Simulation summary

| Formula | Symmetry | Case | Theory | Result |
|---|---|---|---|---|
| Ga3 In4 N7 | Cm, No. 8 | As-on-N substitution (As_N) (site 6 of 7), 1 of 21 replaced | PET-OMat-S (machine-learned potential) | substitutional energy 1.78 eV |
| MgCdSSe | Pm | (010) surface, 6.2 Å film | HSE | calculated smallest direct gap 3.188 eV |
| Mo4 W3 | I4/mmm, No. 139 | neutral W monovacancy (V_W) (next to 4 Mo and 4 W), W-rich environment, 35 atoms per supercell | r2SCAN+SOC | E_form 3.40 eV |
| Mo3 Si3 Ti2 | C2/c, No. 15 | Ag-on-Ti substitution (Ag_Ti), 1 of 8 replaced | r²SCAN | density of states N(E) averaged over approximately EF ± 0.4 eV 0.583 states/eV per atom |